Pd8Ga2Te [#12] was studied in r2SCAN meta-GGA, where its Im ε_inter at ħω = 3 eV equals 11 and its Im ε_inter at ħω = 5 eV equals 5.9.

When MoBe12 (I4/mmm) is measured, the density is 3.03 g/cm³ (X-ray density). When MoBe12 (phase not stated) is measured, the Young's modulus is 103 GPa (1533 K). MoBe12 [I4/mmm] was studied in r2SCAN meta-GGA, where its shear modulus equals 164 GPa, its elastic modulus equals 357 GPa, its Poisson's ratio equals 0.09, its volumetric mass density equals 3.11 g/cc, its bulk modulus equals 144 GPa and its universal anisotropy index A^U equals 0.09.

SrGeO2S [#63] was studied in r2SCAN meta-GGA, where its bulk modulus equals 64 GPa.

Within r2SCAN meta-GGA, La2C2F [C2/c] is found to have a n(F 2p) per atom summed over filled states of 5.5 and an occupied F 2p band center relative to the Fermi level of -7.55 eV.

TiCoGa [#160] was studied in r2SCAN meta-GGA, where its D(EF) equals 0.36 per eV per atom.

Within r2SCAN meta-GGA, MoCrRh2 [#139] is found to have a first-neighbor distance r(Cr–Rh) of 2.70 angstrom and a first-neighbor distance r(Mo–Rh) of 2.70 angstrom.

Within r2SCAN meta-GGA, Sc2ZrIr [#62] is found to have an average Bader volume per Sc atom of 13.2 Å³, an average Bader volume per Zr atom of 24.2 Å³ and an average Bader volume per Ir atom of 36.0 Å³.

Within r2SCAN+U, Fr4NpO5 [#79] is found to have an average volume per atom of 25.7 Å³/atom.

Within r2SCAN meta-GGA, Y2Bi2O7 [Fd-3m] is found to have an average Bader volume per Y atom of 13.0 Å³, an average Bader volume per Bi atom of 15.8 Å³ and an average Bader volume per O atom of 14.4 Å³.

Within HSE06 hybrid DFT, CrIrBr6 [#5] is found to have a calculated Eg (direct) of 2.45 eV and a calculated fundamental gap including spin–orbit effects of 2.27 eV.

GeTa(PO4)3 [R3c] was studied in r2SCAN meta-GGA, where its ⟨q_Bader⟩(Ge) equals 2.76 e, its ⟨q_Bader⟩(Ta) equals 3.18 e, its ⟨q_Bader⟩(P) equals 3.93 e and its ⟨q_Bader⟩(O) equals -1.48 e.

NdCoAl4 [#51] was studied in r2SCAN meta-GGA, where its Nd 5d PDOS at EF (states/eV/Nd atom) equals 0.53, its Co 3d PDOS at EF (states/eV/Co atom) equals 0.43 and its Al 3p PDOS at EF (states/eV/Al atom) equals 0.099.